When Rh3TiY2 (P4/mmm) is calculated with PET-OMat-S (machine-learned potential), the lowest ω_opt(Γ) (< 0 if imaginary) is 60.96 cm^-1.

We ran MEAM (force field) on L12 TiPd3 (Pm-3m) (+2% biaxial strain in the (001) plane, other dimensions held) and found that its E(ε) − E(0) is 13.20 meV/atom and its average of the two in-plane principal stresses (tension taken as positive) is 6.715 GPa.

When Ag2Al2SSe2Te (C2) is calculated with DD-r2SCANH, the calculated minimum vertical band gap is 2.731 eV.

We ran GGA-PBEsol on LaSc4 (I4/mmm) and found that its stiffness matrix element C33 is 56.91 GPa, its stiffness matrix element C44 is 31.96 GPa, its max. Γ phonon freq. (computed cell) is 204.5 cm^-1, its VRH Poisson's ratio is 0.309, its aggregate compressional wave velocity V_P is 4.288 km/s and its shear sound speed (polycrystalline) is 2.255 km/s.

When AlBN2 (Pm) (at 2.5 GPa) is calculated with HSE, the calculated minimum vertical band gap is 4.576 eV.

We ran r²SCAN on Br4I2K2Te (I4/m) (on the lattice of Rb2TeBr4I2) and found that its average nearest-neighbor distance is 2.957 Å and its average distance from the K site to its 8 nearest neighbors is 3.711 Å.

When BGa2InP4 (R3m) is calculated with GFN1-xTB (tight binding), the average volume per atom is 20.7 A^3/atom.

We ran HSE on PtPd2Cu (Cmmm) and found that its ΔE_f is -0.16 eV atom⁻¹.